DFT results

Task: estimate the GGA-PBE result for Co [Fm-3m, no. 225].
Answer: bulk modulus B0 226 GPa
Measurements on Co (Fm-3m) find a bulk modulus of 187 GPa (fcc).